crystal  space group  system  theory  orientationally averaged effective hole mass (harmonic average) [m_0]  energy difference ΔE with respect to the unstrained lattice [meV per atom]  ⟨σ_∥⟩ (tension positive) [GPa]
orthorhombic ordered Hf0.25Ti0.75O2  Immm  +1.2% biaxial strain in the (001) plane  DFT-r2SCAN  2.147  5.779  7.254